Computed values

When H interstitial defect in amorphous SnO2 (mean for oxygen sites bound to 3 Sn) is calculated with r2SCAN meta-GGA (remark: a learned potential made the glass; not checked against measurements), the energy relative to the average O site (charge +1) is 0.08 eV.

When hydrogen interstitial (H_i) in amorphous In-Sn oxide with In:Sn = 5:1 (mean of O bonded to 3 In and 1 Sn) is calculated with r2SCAN meta-GGA (remark: a learned potential made the glass; not checked against measurements), the energy relative to the average O site (charge +1) is 0.21 eV.

We ran r2SCAN meta-GGA on interstitial H in amorphous In-Ga-Mg oxide (In:Ga:Mg = 1:1:1) (mean over O sites bonded to 3 In) (remark: a learned potential made the glass; not checked against measurements) and found that its energy relative to the average O site (charge +1) is -0.34 eV.